r2SCAN+D3(BJ)-ATM+SOC predicts that SnRh3Sr2 [R-3m, #166] has a D(E) averaged from about 0.2 eV below to about 0.2 eV above E_F of 0.536 states/eV per atom.